{"formula": "orthorhombic Zr-Mo compound Zr3Mo", "sg": "Imm2", "xc": "r2SCAN meta-GGA", "resistivity times mean free path along worst axis [×10⁻¹⁶ Ω m²]": 19.1}